Calculated properties

| formula | symmetry | system | functional | remark | result |
|---|---|---|---|---|---|
| O site occupied by C in a stack of amorphous Al2O3 between two TiN(001) contacts with an extra 5.2 O per nm² | - | at interface 1, 2.0 Å away from the last atomic plane of the electrode, bonded to 2×Al and 1×Ti, 8.6×10¹³ cm⁻² | LAK | one site in one model; not checked against measurements | defect formation energy at the Fermi energy of the electrode relative to graphite and O2 molecules 7.89 eV |
| CBrI2⁺ + F + 2e⁻ channel in electron ionization of gaseous CFBrI2 | - | - | B2GP-PLYP-D3(BJ)//ωB97X-D3(BJ) | this method's mean absolute error is over its lab check's limit | Eth (thermochemical, 0 K) 11.65 eV |
| amorphous Ta2O5 film surface with an areal OH density of 4.7/nm² | - | reaction Mo(CO)6 → Mo(CO)5* + CO, slab cell with a surface area of 1.27 nm² | optB88-vdW//r²SCAN+rVV10 | not checked against measurements; one patch of a glass that a learned potential made; the slab has a lower form | ΔE, separated reactants → adsorbed products -0.29 eV; ΔEr for non-interacting reactants going to non-interacting products 0.07 eV; energy required to desorb the gaseous product 0.36 eV |
| reaction Rh(cod)(Cp)* + O* → Rh(cod)* + cyclo[CH(O)CHCHCHCH]* on Rh(111) precovered with 7.6 O per nm² | - | 1.57 nm² cell, cod: 1,5-cyclooctadiene | RPBE//rev-vdW-DF2 | the layer rearranges into a higher form than its reference, and a lower one may exist; the barrier may be too high, as the path starts above the reactants' lowest state; the search may have missed a lower arrangement of the layer; the barrier may be too low, as DFT didn't follow the whole path; the path may rise further; only an estimate, as no saddle converged | activation energy relative to the separately adsorbed reactants 3.15 eV |
| β-Si3N4 (0001) facet functionalized with NH2 at 6.0/nm² and NH at 6.0/nm² | - | surface N atom (bonded to 2 H and Si, and to N of the adsorbate; level with the adsorbate-free surface's top heavy atom) beside intact adsorbed NH, surface coverage 0.67 nm⁻² | r²SCAN ΔSCF on r²SCAN+rVV10 geometries | its lab check passed, but had no case like this; at best metastable, as a reacted form is lower | N 1s XPS binding energy referred to the vacuum level of the surface before adsorption and calibrated to a single measured peak 405.24 eV; N 1s CLS relative to the substrate component 4.82 eV; initial-state contribution to the N 1s core-level shift relative to the substrate peak 3.99 eV; final-state contribution to the N 1s core-level shift relative to the substrate peak 0.83 eV |
| fluorite-type nickel disilicide | - | - | RPBE + Boltzmann transport | the same calculation in r2SCAN missed its lab check | resistivity due to electron-phonon scattering at 295 K 11.5 uOhm cm; resistivity due to electron-phonon scattering at 373 K 15.0 uOhm cm; resistivity due to electron-phonon scattering at 673 K 28.0 uOhm cm |
| scandium-doped wurtzite AlN (50% of cation sites) with dopants filling consecutive basal planes in turn | - | variable-cell relaxation to zero stress, Al24Sc24N48 supercell | r²SCAN | - | a 3.305 Å; c 5.219 Å |
| InGaZnO4 (IGZO) | P2/m | rhodium-for-gallium substitution (RhGa), no cation disorder, net spin moment per supercell 1 μB in charge state +1 and 2 μB in charge state 0 | HSE06 | such barriers missed their lab check, and real ones can be far lower | height of the crossing point above the initial-state minimum in the configuration coordinate diagram, electron capture at q = +1 0.02 eV; Marcus barrier for conduction-band electron capture by the +1 charge state 0.03 eV; non-radiative hole-capture barrier by Marcus theory, starting from charge state 0 0.02 eV |
| hafnium incorporated at one Si lattice site 3.2 Å beneath the Mo3Si(110) surface (Si-terminated) | - | - | BEEF-vdW on rescaled rev-vdW-DF2 geometries | the same calculation in rev-vdW-DF2 missed its lab check on pure metals | ΔE_sub (Hf from Hf(s), Si to Si(s)) 1.85 eV |
| Hf adatom on a freestanding 2H-MoS2 monolayer | - | - | HSE06 | the same atoms are lower as another defect; such sites, shapes and spins missed their lab check | d(Hf–S) to the nearest neighbour at q = -1 2.35 Å; Hf atom height h relative to the outer atomic plane of the sheet at charge -1 0.39 Å; Bader net charge on hafnium in charge state -1 1.67 e |
| amorphous 4:1:1 indium-gallium-zinc oxide | - | O atom (bonded to 2 Ga and 1 Zn; 2.53 Å from the defect) at an O vacancy holding one H (charge +1; as H on metal; the missing O was bonded to 3 In and 1 Ga; nearest metals In at 2.1 Å, Ga at 2.2 Å, In at 2.3 Å, In at 2.7 Å and Zn at 3.0 Å) | HSE06 on r²SCAN geometries | such values missed their lab check; a learned potential made the glass | C_Q(¹⁷O) 4.97 MHz |
| V_O near the a-HfO2/a-InGaZnO4 interface | - | 6.3 Å into the amorphous InGaZnO4 from interface 1, total charge +1, reaction: H in the O vacancy → the vacancy + H on a nearby anion | HISS + transition-state theory with a kT/h prefactor | one path at one site in one model; not checked against measurements | log10 kf (kf in s⁻¹, ZPE-corrected) at 125 °C -5.8; log10 kf (kf in s⁻¹, ZPE-corrected) at 400 °C 2.1; base-10 logarithm of the reverse rate constant (s⁻¹) including zero-point energy at 125 °C -13.0; base-10 logarithm of the reverse rate constant (s⁻¹) including zero-point energy at 400 °C -2.2 |
| gaseous Sb(SiMe3)2⁺ | - | singlet, cation of: bis(trimethylsilyl)antimony | ωB97X-D3(BJ) | a ground state's spin is unsure | ZPE 6.118 eV |
| MgCp2 adsorbed on bare cubic TaN(100), distorted | - | coverage 0.65 per nm², intact | rev-vdW-DF2 | partly dissociated, with a bond stretched by over 18%; the thin slab distorts; the surface is metastable, as it has a lower form | length of the shortest adsorbate-to-surface Mg-N bond 2.08 Å |
| reaction TaCp(CO)* → Ta(CO)* + (Cp)* on Al-terminated Al3Ta(110) | - | - | RPBE//rev-vdW-DF2 | this method puts whole depositions too far uphill | ΔrE for separately adsorbed species 1.84 eV |
| NbAl3 (niobium trialuminide) | I4/mmm | D022 structure, in tension along [110], other stresses relaxed | r²SCAN | - | transverse strain ε⊥ orthogonal to [001] and the load under an applied tensile strain of 1% -0.1 %; transverse strain ε⊥ orthogonal to [001] and the load under an applied tensile strain of 2.5% -0.2 %; transverse strain ε⊥ orthogonal to [001] and the load under an applied tensile strain of 5% -0.4 %; transverse strain ε⊥ orthogonal to [001] and the load under an applied tensile strain of 7.5% -0.5 %; transverse strain ε⊥ orthogonal to [001] and the load under an applied tensile strain of 10% -0.7 %; transverse strain ε⊥ orthogonal to [001] and the load under an applied tensile strain of 12.5% -0.9 % |
| dissociation of adsorbed MoO2F2 into adsorbed MoO2F and F on Mo(110) | - | - | harmonic transition-state theory on optB88-vdW//rev-vdW-DF2 | the same calculation in rev-vdW-DF2 missed its lab check on barriers; the saddle has no imaginary mode on a rigid slab; it probably has a faster way to split | log₁₀ of the forward rate constant kf (s⁻¹) at 200 °C 8.7; log₁₀ of the forward rate constant kf (s⁻¹) at 300 °C 9.4; log₁₀ of the forward rate constant kf (s⁻¹) at 400 °C 10.0; log10 kb (s⁻¹ per site, unit coverages) at 300 °C 6.3; log10 of the reactive uptake coefficient per gas-surface collision at T = 300 °C 0.0 |
| Al(CH3CH(CH2)CH3)(Me-amd)* → Al(Me-amd)* + CH3CH(CH2)CH3* on the Al/Ir-terminated IrAl(110) surface | - | Me-amd: N,N'-dimethylacetamidinate | RPBE//rev-vdW-DF2 | this method puts whole depositions too far uphill | ΔrE for separately adsorbed species -0.62 eV |
| the reaction CH3CCC(CH3)O* → CH3CCCCH3* + O* on Al/Rh-terminated RhAl(110) | - | - | harmonic transition-state theory on rev-vdW-DF2 | this method missed its lab check on barriers | log₁₀ of the forward rate constant kf (s⁻¹) at 200 °C 2.2; log₁₀ of the forward rate constant kf (s⁻¹) at 300 °C 4.0; log₁₀ of the forward rate constant kf (s⁻¹) at 400 °C 5.3; log10 kb (s⁻¹ per site, unit coverages) at 300 °C 5.2; log10 of the reactive uptake coefficient per gas-surface collision at T = 300 °C 0.0 |
| GaMe3 adsorbed on Ge(100)-(2×1), with one Cl on each dimer atom | - | 0.78 intact molecules per nm² | r²SCAN+rVV10 | at best metastable, as a reacted form is lower in r2SCAN+rVV10 | shortest nonbonded Ga···Cl distance between adsorbate Ga and surface Cl 3.03 Å |
| gaseous RhCl(CO)2 | - | name: dicarbonylchlororhodium | ωB97M-V//ωB97X-D3(BJ) | not checked against measurements | vertical ionization potential 9.50 eV; adiabatic IP 9.17 eV; vertical electron affinity 1.68 eV; adiabatic electron affinity 2.17 eV; vertical photodetachment energy of the anion 2.72 eV |
| substrate-free Hf0.5Zr0.5O2 film 16 cation layers thick, cut parallel to the (110) plane of the monoclinic P21/c crystal | - | interleaved Hf and Zr atomic planes, adsorbate-free | r²SCAN+rVV10 | not checked against measurements | interplanar spacing of cation planes 13 and 14, indexed from the surface with the higher vacuum energy level 1.447 Å; interplanar spacing of cation planes 14 and 15, indexed from the surface with the higher vacuum energy level 2.257 Å; interplanar spacing of cation planes 15 and 16, indexed from the surface with the higher vacuum energy level 1.272 Å |
| In(OH) + F⁻ channel of DEA to gaseous InF(OH) | - | - | B2GP-PLYP-D3(BJ)//ωB97X-D3(BJ) | not checked against measurements | Eth (thermochemical, 0 K) -0.60 eV |
| 4H-silicon carbide | - | aluminum-for-silicon substitution (AlSi), at a hexagonal (h) Si lattice site, total spin moment 1 μB in the 0 charge state and 0 μB in the -1 charge state | HISS | such values missed their lab check | reorganization energy in charge state 0, from the optimized geometry of charge state -1 0.23 eV; S (q = 0, from the q = -1 geometry) 3.2; accepting-mode phonon energy ħΩ for charge state 0, along the 0/-1 configuration coordinate 56 meV; reorganization energy in charge state -1, from the optimized geometry of charge state 0 0.54 eV; S (q = -1, from the q = 0 geometry) 6.9; accepting-mode phonon energy ħΩ for charge state -1, along the 0/-1 configuration coordinate 74 meV |